Calculated properties

Formula; System; Theory; Remark; Shortest bond from adsorbate N to surface Ta [Å]
SiMe3(NMe2) adsorbed on bare θ-TaN(0001), ending in Ta; coverage 1.12 per nm², intact; rev-vdW-DF2; "the surface is metastable, as it has a lower form; at best metastable, as a reacted form is lower in r2SCAN+rVV10"; 2.48